First-principles data

* C$_{18}$H$_{11}$ClN$_3$O$_4$Re (No. 2): r2SCAN+rVV10 field gradient Vzz (Re) 16.3 ×10²¹ V/m², field gradient's asymmetry (Re) 0.65, quadrupole coupling size (Re) 764 MHz, highest NQR line (Re) 214 MHz, field gradient Vzz (Cl) 11.0 ×10²¹ V/m², field gradient's asymmetry (Cl) 0.40